hexagonal tungsten mononitride (P-6m2, No. 187), in the NbN lattice
functional: DFT-r2SCAN
density of states within about 0.2 eV of the Fermi energy: 0.537 states/eV per atom
mean Fermi velocity ⟨vF⟩: 6.669 10⁵ m/s